Simulation summary

crystal & symmetry & system & method & result \\
\hline
zirconium sulfide ZrS & No. 187 & on the lattice of TiS & LDA & density of states within about 0.2 eV of the Fermi level 0.222 states/eV per atom; mean Fermi velocity 2.794 10⁵ m/s \\
Sn & Fm-3m & - & r2SCAN & density of states within about 0.2 eV of the Fermi level 0.507 states/eV per atom; mean Fermi velocity 15.74 10⁵ m/s; Drude plasma energy (mean over directions) 11.22 eV; resistivity times mean free path, ρλ (mean over directions) 6.457 10⁻¹⁶ Ω m²; energy relative to the β-tin structure 126.6 meV/atom \\
MgLiBi & F-43m & - & PBEsol & density of states within about 0.2 eV of the Fermi level 0.250 states/eV per atom; mean Fermi velocity 6.565 10⁵ m/s; shear modulus (Hill average) 16.57 GPa; Young's modulus (Hill average) 43.24 GPa; elastic constant C11 49.77 GPa; elastic constant C12 30.45 GPa \\
Nb$_2$VCN$_2$ & No. 139 & on the lattice of ZrNb2CN2 & PBEsol & density of states within about 0.2 eV of the Fermi level 0.611 states/eV per atom; Drude plasma energy (mean over directions) 6.542 eV; Drude plasma energy (in the basal plane) 7.839 eV; Drude plasma energy (along c) 2.341 eV; resistivity times mean free path, ρλ (mean over directions) 6.789 10⁻¹⁶ Ω m²; resistivity times mean free path, ρλ (in the basal plane) 4.766 10⁻¹⁶ Ω m² \\